Ga2SeS (R3m), under biaxial strain of +1% in the (0001) plane by HSE06@PBE -> theoretical band gap 1.82 eV
AsOF (Cc), under 8 GPa pressure by DD-RSH-CAM -> theoretical minimum vertical band gap 6.861 eV
NiAs-type IrSn (P63/mmc), at 12 GPa by HSE -> theoretical band gap 0.00 eV
TiTa3C2 (C2/m) by rVV10 -> electronic density of states near the Fermi level (within about 0.4 eV) 0.565 states/eV per atom
Y3AsO6 (R-3) by vdW-DF2 -> ΔE_f -3.26 eV atom⁻¹
S (P3221), +4.5% biaxial strain in the (11-20) plane, other dimensions held by HSE06+D3 -> average nearest-neighbor distance 2.063 Å, shortest S–X distance (X in the first shell) 2.061 Å, longest center-to-vertex distance in the S coordination polyhedron 2.065 Å
Ti3VO8 (Immm), +1.5% equibiaxial strain in (100), other strain components zero by HSE -> total magnetic moment per atom 0.08 μB/atom
NbCo6Ti5 (Cmmm) by r²SCAN (remark: doubtful: the average over energy may be far from the value at the Fermi level itself, and can even change the other way) -> electronic density of states near the Fermi level (within about 0.4 eV) 0.661 states/eV per atom